First-principles data

| Compound | Symmetry | System | Theory | Remark | Result | experimental value |
|---|---|---|---|---|---|---|
| Zn₈SeS₃Te₄ | C2 | - | HSE06 hybrid DFT | - | calculated Eg (direct) 2.417 eV; orientationally averaged effective hole mass (harmonic average) 0.361 m0 | - |
| C₄F₆ | R3̄m | under biaxial strain of +1% in the (0001) plane | HISS | - | calculated Eg (direct) 8.528 eV | - |
| LuHI₂ | P6₃/mmc | - | rev-vdW-DF2+SOC | - | calculated Eg (direct) 2.879 eV | - |
| Be2CdHgSe4 | I-42m | - | mTASK | - | calculated Eg (direct) 2.427 eV | - |
| KS₃ | C2 | - | r2SCAN meta-GGA | - | calculated Eg (direct) 1.922 eV | - |
| Cs₂La₂TeSe₃ | P3m1 | under biaxial strain of +1% in the (112̄0) plane | GW (G0W0 from HSE06) | - | calculated Eg (direct) 3.342 eV | - |
| C₁₀H₈Br₂Fe | P2₁ | at 3 GPa | r2SCAN+D3(BJ) | - | calculated Eg (direct) 3.208 eV | - |
| In4PAsSb2 | I-42m | - | r2SCAN meta-GGA | doubtful: the gap is so narrow that the bands may be crossed or inverted | calculated Eg (direct) 0.082 eV | - |
| wolframite indium tantalate | P2/c | sheared by +0.75% between the [100] and [010] axes | HSE06@PBE | - | calculated Eg (direct) 5.634 eV | - |
| GeTeF₆ | R3̄ | at 5 GPa | r2SCAN meta-GGA | - | calculated Eg (direct) 2.814 eV | - |
| aluminum oxybromide | Pmmn | - | HSE06+D3(BJ) | - | calculated Eg (direct) 6.007 eV | - |
| La2O2Te | I4/mmm | - | HSE06 hybrid DFT | - | calculated Eg (direct) 3.085 eV | - |
| Y3GaSe4S2 | P1 | - | r2SCAN meta-GGA | - | calculated Eg (direct) 2.057 eV | - |
| calcium indate | I4/mmm | - | HSE06+D3(BJ) | - | calculated Eg (direct) 2.273 eV | CaIn2O4 (Pnma): band gap 3.2 eV (powder, approximate, RuO2-loaded photocatalyst) |
| Rb3VTe4 | I-43m | on the lattice of K3VTe4 | HSE06 hybrid DFT | - | calculated Eg (direct) 1.448 eV; C11 34.85 GPa; C12 9.33 GPa; C44 -3.41 GPa | - |
| AlSH | P1 | keeping the GaSH lattice | DD-PBE0 | - | calculated Eg (direct) 4.046 eV | - |